{"compound": "Al3Ni5Ge2", "space_group": "Cmcm", "method": "r2SCAN", "average Bader charge of Ni [e]": -1.13, "average Bader charge of Al [e]": 1.86, "average Bader charge of Ge [e]": 0.03}
{"compound": "C12H12CuN2O6", "space_group": "Cc", "method": "HSE06", "computed energy band gap [eV]": 4.1}